{"formula": "tetragonal Y5CS4", "sg": "I4/mmm, no. 139", "xc": "r2SCAN", "unscreened intraband plasma energy [eV]": 4.47, "unscreened plasma energy (minimum over polarisation directions) [eV]": 3.13, "lowest plasmon energy [eV]": 17.49, "opaque-surface solar absorptance α_sol [%]": 48, "VLT (10 nm film) [%]": 62, "energy width ΔE of the hyperbolic window [eV]": 0.22}
{"formula": "Sr2Pd2Ge", "sg": "C2/c", "xc": "r2SCAN", "unscreened intraband plasma energy [eV]": 2.68, "unscreened plasma energy (minimum over polarisation directions) [eV]": 2.18, "lowest plasmon energy [eV]": 11.07, "−Re(ε)/Im(ε) at a wavelength of 633 nm": 0.13, "opaque-surface solar absorptance α_sol [%]": 47, "VLT (10 nm film) [%]": 35}